a-SiO2 (4.1 OH/nm²), band of the rock of CH3 bonded to Si (the highest in wavenumber of 3 such; 3 modes per cell) at the reacting site after the step O-H* + SiMe3Cl → O-SiMe3* + HCl, A_cell = 1.5 nm² by r2SCAN+rVV10 (remark: one small patch, and a learned potential made the glass; the product may have lower forms) -> relative weight of the specified vibration in the band 65 %
Si(110) slab with H atoms on the remaining surface sites, band of the Si-Si stretch of SiH3 bonded to Si (mixed with the motion of the slab's own bonds; Si-Si stretch of SiH2 bonded to two Si; one mode per cell) at the reacting site before the step Si2H5* → SiH* + SiH4(g) (at two bonded surface atoms (Si-Si2H5 and Si-H)), A_cell = 1.3 nm² by r2SCAN+rVV10 (remark: less sure, as it couples to atoms that were held) -> relative weight of the specified vibration in the band 52 %